Calculated properties

Formula, Space group, System, Functional, Remark, Result
wurtzite ZnO, -, "H interstitial neighboring a substitutional Sn impurity at the Zn site, ground-state structure at each charge state q", DFT (r2SCAN), not checked against measurements, "minimum principal component of the elastic dipole tensor, charge state +1, Fermi level at the valence band maximum (positive for expansion) 11.7 eV; median eigenvalue of Pij for q = +1 and EF = Ev (positive = lattice expansion) 13.0 eV; highest elastic dipole principal value for the defect with charge +1, Fermi level at the top of the valence band (expansion positive) 17.5 eV"
(101) surface of α-cristobalite SiO2 with 4.9 Q³ silanols/nm², -, "band of the symmetric Si-C stretch of CH3 bonded to Si (mixed with the symmetric Si-O stretch of O bonded to two Si; one mode per cell) at the reacting site before the step O-SiMe3* + MgCp2 → O-Mg(C5H5)* + Si(C5H5)Me3 (earlier: SiMe3(NMe2) binds at O-H and loses NMe2 as HNMe2), 1.6 nm² surface cell", r²SCAN+rVV10, "such values missed their lab check in r2SCAN+rVV10; less sure, as it couples to atoms that were held", vibrational frequency in the harmonic approximation 600 cm-1; harmonic wavenumber with deuterium substituted for hydrogen 545 cm-1
β-Si3N4(0001) with 6.0 NH2 and 6.0 NH per nm², -, "band of the symmetric N-H stretch of NH2 bonded to Si (one mode per cell) at the reacting site after the step N-H* + HfCl4 → N-HfCl3* + HCl, 1.5 nm² cell", DFT (PBEsol), the product may have lower forms, average length of the stretching bonds 1.019 angstrom
wurtzite GaN, P63mc, "Be on Ga's site next to Ca on Ga's site, net spin 1 μB at charge +1 and 0 μB at charge 0", hybrid DFT (HSE06), "such barriers missed their lab check, and real ones can be far lower", "classical barrier to electron trapping by the defect in charge state +1, from configuration-coordinate curves 0.81 eV; classical hole-capture energy barrier from the crossing of the configuration-coordinate curves, initial charge 0 0.08 eV"
"wurtzite GaN alloyed with Mg and Mo at 25% and 8.33% of the cation sites, respectively", -, "cell and ions relaxed to zero stress, single Ga32Mg12Mo4N48 SQS cell", r²SCAN+rVV10, the same calculation in HSE06 missed its lab check, calculated VBM–CBM gap (counting any defect levels) 0.42 eV
WCl5 adsorbed on bare bixbyite-structured In2O3(111), -, 0.56 intact molecules per nm², HSE06-D3//r²SCAN+rVV10, "not checked against measurements; the gap nearly closes, so it's sensitive to the cell and method; at best metastable, as a reacted form is lower in r2SCAN+rVV10", adsorption energy E_ads (negative = exothermic) -3.52 eV
Ni2Si (nickel silicide), "Pnma, No. 62", "substitutional Pt impurity at the Ni site, lowest-energy inequivalent site", RPBE on r²SCAN geometries, not checked against measurements, solution energy of Pt relative to bulk Pt and bulk Ni 0.05 eV
dissociation of adsorbed RuH(PF3)4 into adsorbed Ru(PF3)4 and H on Ru(0001), -, -, harmonic transition-state theory on rev-vdW-DF2, this method missed its lab check on barriers, "lg(k_rev/s⁻¹) at 300 °C, site-normalised, unit coverages 9.3"
pseudomorphic Si0.5Ge0.5/Si(001), -, Si atom (bonded to 2 Si at 2.37 to 2.50 Å and 1 Ge at 2.41 Å; 1.9 Å from the defect's centre; 3.5 Å into the Si0.5Ge0.5 from the interface) at a Si vacancy (charge -1; spin moment 1 μB; 4.9 Å into the Si0.5Ge0.5 from the interface) in a stack, PBEsol ΔSCF on HSE06 geometries, atoms' shifts narrowly missed their lab check; one small model of the interface; the frozen core made Si's shifts 12% too large in test molecules, initial-state part of ΔEB(Si 2p) w.r.t. the mean EB of interior sites in Si0.5Ge0.5 with the defect absent 0.24 eV
cubic InP, "F-43m, No. 216", "P-site vacancy neighboring a substitutional S impurity at the P site, charge +1, spin 1/2, about C1 symmetry, nucleus: P with 4 In at 2.55 to 2.57 Å, 2.57 Å from the atom with the most spin", hybrid DFT (HSE06), this charge is never the stable one, Voronoi spin population of the atom 0.059 electrons; s-projected spin magnetization within the atom's PAW sphere 0.006 electrons; p-orbital spin population in the atom's PAW sphere 0.027 electrons; Nd↑ − Nd↓ in the atom's PAW sphere 0.001 electrons
CNH(a) → NH(a) + C(a) on the platinum (111) surface, -, -, rev-vdW-DF2, not checked against measurements, reaction energy for separately adsorbed reactants and products 0.07 eV
a-InGaO (In:Ga = 1:5), -, "O atom (bonded to 2 In and 2 Ga; 3.66 Å from the defect) at an O vacancy with one H 2.2 Å away (charge -1; as H on metal; the missing O was bonded to 3 Ga; the metals nearest to the vacant site are Ga at 1.5 Å, Ga at 1.6 Å, Ga at 2.2 Å, In at 3.2 Å and Ga at 3.4 Å)", DFT (r2SCAN), "not checked against measurements; a learned potential made the glass; metals trap two of the electrons, and in HSE06 such forms are almost never as stable as charge +1; without the cell's charged background, about 0.2 eV higher per unit of positive charge; with the core hole its sign may differ", "initial-state O 1s core-level shift (CLS) from the mean O binding energy in the defect-free film 0.06 eV; O 1s BE shift (initial state only, same atom, defective minus pristine) -0.03 eV"
amorphous In-Ga-Zn oxide (In:Ga:Zn = 5:1:6), -, "O atom (bonded to 1 In and 2 Zn; to 1 In and 3 Zn without the defect; 2.52 Å from the defect) at an O vacancy (charge +2; the missing O was bonded to 2 In and 1 Ga; nearest metals Ga at 1.8 Å, In at 2.4 Å, In at 2.6 Å, Zn at 3.2 Å and In at 3.5 Å)", DFT (r2SCAN), "not checked against measurements; a learned potential made the glass; without the cell's charged background, about 0.2 eV higher per unit of positive charge; with the core hole its sign may differ", "initial-state O 1s core-level shift (CLS) from the mean O binding energy in the defect-free film 0.06 eV; O 1s BE shift (initial state only, same atom, defective minus pristine) 0.18 eV"
amorphous InGaZnO4 with 6.9 OH per nm², -, "band of the In-O stretch of OH bonded to Al and In (mixed with the bend of OH bonded to Al and In; the lower in wavenumber of 2 such; one mode per cell) at the reacting site before the step O-H* + O-AlMe2* → (O)2AlMe* + CH4 (earlier: AlMe3 monomer binds at O-H and loses Me as CH4), 1.2 nm² cell", rev-vdW-DF2, "such values missed their lab check in r2SCAN+rVV10; one small patch, and a learned potential made the glass; less sure, as it couples to atoms that were held", vibrational frequency in the harmonic approximation 348 cm-1
"thermally activated (plasma-free) ALD of Mo3Si on Mo3Si(110) with Si termination, half-cycles in the order Mo(C6H6)2, SiH2Cl2", -, "doses: 10 Pa for 2 s then 100 Pa for 10 s, with 5 s purges", a mean-field microkinetic model on rev-vdW-DF2 (worse than guessing on published processes), "this model missed its lab check; the model has no sink for the precursor's carbon, so any that stays limits growth; some by-products' volatility is assumed; no growth of Mo3Si, with solid C favoured; that may be false, as this functional puts deposition too far uphill", net Si deposition per ALD cycle at 400 °C 0.0064 atoms/nm²
monoclinic HfO2, P21/c, "La on Hf's site next to Ta on Hf's site, charge +1, spin 1/2, about C1 symmetry, nucleus: Ta with 7 O at 1.89 to 2.23 Å, part of the defect, 3.91 Å from the atom with the most spin", PBEsol on HSE06 geometries, transition-metal guests' couplings missed their lab check; the isotropic part lacks core polarization, ¹⁸¹Ta anisotropic hyperfine parameter b (A∥ = a + 2b) 0.06 MHz